Calculated properties

Cu2DySi2 in I4/mmm, ε_[001] = -1%, uniaxial by DFT (PBEsol) → calculated band gap 0.00 eV
Pt2ScSn in Cmcm by DFT-LDA → calculated band gap 0.00 eV
Nb2Se6Ti in C2/m by HSE06+D3(BJ) → calculated band gap 0.00 eV
Ge2NaS4Y in P2/m by r2SCAN50 → calculated band gap 3.88 eV
chalcopyrite magnesium silicon phosphide, ε_[110] = -3%, uniaxial by HSE06 hybrid DFT → calculated band gap 2.13 eV [expt.: unstrained MgSiP2 (chalcopyrite, I-42d): band gap = 2.03 eV (298 K, pseudodirect, E perpendicular to c, photoconductivity)]
Zr5TaSiC3 in P3m1, on the lattice of Ti5TaSiC3 by r2SCAN meta-GGA → calculated band gap 0.00 eV
NbSe3Te3Zr2 in P3m1 by DFT-LDA → calculated band gap 0.00 eV
Cu2Ir2Pt3 in R3m by DFT (PBEsol) → calculated band gap 0.00 eV